{"compound": "Pt2HfS4Se2", "space_group": "P-3m1", "method": "rVV10", "elastic constant C13 [GPa]": 23.05, "elastic constant C33 [GPa]": 35.73, "elastic constant C44 [GPa]": 15.63, "Poisson's ratio (Hill average)": 0.249}
{"compound": "CaBaOSe", "space_group": "P6_3mc", "method": "HSE", "elastic constant C13 [GPa]": 35.74, "elastic constant C33 [GPa]": 64.51, "elastic constant C44 [GPa]": 23.95, "Poisson's ratio (Hill average)": 0.318, "longitudinal speed of sound in a polycrystal [km/s]": 4.161, "transverse speed of sound in a polycrystal [km/s]": 2.149}
{"compound": "BiRh2Ti2As", "space_group": "P-4m2", "method": "optB86b-vdW", "elastic constant C13 [GPa]": 118.3, "elastic constant C33 [GPa]": 202.3, "elastic constant C44 [GPa]": 49.89, "Poisson's ratio (Hill average)": 0.353, "longitudinal speed of sound in a polycrystal [km/s]": 4.890, "transverse speed of sound in a polycrystal [km/s]": 2.330}
{"compound": "IrAgTl2Cl6", "space_group": "P-3m1", "method": "GGA-PBEsol", "elastic constant C13 [GPa]": 5.39, "elastic constant C33 [GPa]": 27.36, "elastic constant C44 [GPa]": 1.80, "Poisson's ratio (Hill average)": 0.340, "longitudinal speed of sound in a polycrystal [km/s]": 1.905, "transverse speed of sound in a polycrystal [km/s]": 0.938}
{"compound": "Ag2ZnPt", "space_group": "P4mm", "method": "GGA-PBEsol", "elastic constant C13 [GPa]": 132.2, "elastic constant C33 [GPa]": 163.5, "elastic constant C44 [GPa]": 68.12, "Drude plasma energy (mean over directions) [eV]": 7.207, "Drude plasma energy (in the basal plane) [eV]": 7.041, "Drude plasma energy (along c) [eV]": 7.528}
{"compound": "Sc6YBiO12", "space_group": "R-3", "method": "GGA-PBEsol", "elastic constant C13 [GPa]": 122.6, "elastic constant C33 [GPa]": 227.8, "elastic constant C44 [GPa]": 67.39, "Poisson's ratio (Hill average)": 0.320, "longitudinal speed of sound in a polycrystal [km/s]": 6.981, "transverse speed of sound in a polycrystal [km/s]": 3.595}
{"compound": "CdHg2Zn2S5", "space_group": "R3m", "method": "GGA-PBEsol", "elastic constant C13 [GPa]": 47.88, "elastic constant C33 [GPa]": 119.6, "elastic constant C44 [GPa]": 18.32, "Poisson's ratio (Hill average)": 0.356, "longitudinal speed of sound in a polycrystal [km/s]": 3.967, "transverse speed of sound in a polycrystal [km/s]": 1.877}
{"compound": "GaZnAuSr", "space_group": "R3m", "method": "HSE", "elastic constant C13 [GPa]": 21.85, "elastic constant C33 [GPa]": 70.41, "elastic constant C44 [GPa]": 13.91, "Poisson's ratio (Hill average)": 0.302, "longitudinal speed of sound in a polycrystal [km/s]": 3.372, "transverse speed of sound in a polycrystal [km/s]": 1.796}